Computed values

r²SCAN predicts that tetragonal IrIn2O6 (P4_2/mnm) has a bulk modulus of 187 GPa.